Computed values

## orthorhombic NaF2 (Pnnm)
HSE06 results
remark: the magnetic order is undecided
net magnetization: 0.33 μB/atom

## triclinic TiSi2O6 (P-1)
r2SCAN results
net magnetization: 0.00 μB/atom

## Pr7O8Te2 (I4mm)
r²SCAN+D4 results
remark: 4f moments left out; the magnetic order is undecided
net magnetization: 0.04 μB/atom

## W5Re2C7 (C2)
r2SCAN results
net magnetization: 0.00 μB/atom

## Nb7C6 (R-3)
r2SCAN results
net magnetization: 0.00 μB/atom

## rhombohedral Ca2P2Se6 (R-3)
HSE06 results
net magnetization: 0.00 μB/atom

## rhombohedral Cs8NaLi3Ge12As4 (R3)
HSE06 results
net magnetization: 0.00 μB/atom

## hexagonal W2RuN (P-6m2)
r2SCAN results
net magnetization: 0.00 μB/atom

## rhombohedral Zr6In2C5 (R-3m)
r2SCAN results
net magnetization: 0.00 μB/atom

## cubic Ba8Bi4Sc3GaO24 (Pm-3m)
r2SCAN results
net magnetization: 0.00 μB/atom

## orthorhombic RuIrZn6 (Cmcm)
r2SCAN results
net magnetization: 0.00 μB/atom

## AgCu2PS4 (Pmn21)
r2SCAN results
net magnetization: 0.00 μB/atom